DFT results

- LuHCl, F$_{\mathrm{H}}$ center in a sheet, 1 in every 8 substituted: SevenNet-0 (machine-learned potential) energy of substitution -3.72 eV
- RhSn2 (I4/mcm), In substituting for Sn, 1 in 16: DFT-r2SCAN energy of substitution -0.14 eV
- Ni4Al (C2/m), Si substituting for Al, 1 in 6: SevenNet-0 (machine-learned potential) energy of substitution -0.06 eV
- CdI2-type HfSe$_{2}$, Pb$_{\mathrm{Hf}}$ center, 1 in every 9 substituted: DFT-HSE06 (remark: doubtful: it includes the strain energy of another functional's geometry) energy of substitution 5.24 eV